Calculations on trigonal Au2CoGa2 [P3m1, no. 156] with DFT-r2SCAN yield a magnetization M of 0.33 μB per atom. Calculations on tetragonal Co6GeZn [P4/mmm, no. 123] (in the ferromagnetic phase) with DFT-PBEsol yield a magnetization M of 1.01 μB per atom. Calculations on orthorhombic uranium diantimonide [Pnma, no. 62] with DFT-r2SCAN yield a magnetization M of 0.76 μB per atom. Calculations on tetragonal Fe5MnNi2 [I4/mmm, no. 139] with DFT-PBEsol yield a magnetization M of 1.94 μB per atom.